DFT results

zinc blende AlN with Zn on 33.3% of the cation sites and V on 16.7% of the cation sites, stress-free, one quasi-random Al24Zn16V8N48 cell / DFT-LDA (remark: not checked against measurements) / unit-cell parameter a: 4.407 Å
zinc-blende boron nitride, B vacancy, charge -2, spin 1/2, about C3v symmetry, nucleus: N with 3 B at 1.47 to 1.48 Å, 2.77 Å from the atom with the most spin, mean of 3 alike / PBEsol on HSE06 geometries (remark: not a gapped ground state in this method) / ¹⁴N isotropic hyperfine coupling constant: 8.48 MHz / ¹⁴N dipolar HFCC A$_{dip}$ (A∥ = A$_{iso}$ + 2A_dip): 5.21 MHz / C$_Q$(¹⁴N): -2.31 MHz / N↑ − N↓ in the atom's Voronoi cell: 0.104 electrons